DFT results

At the HSEsol level, a 2D sheet of SnPS3 (space group R-3) (1 layer) shows an ionisation energy of 6.23 eV.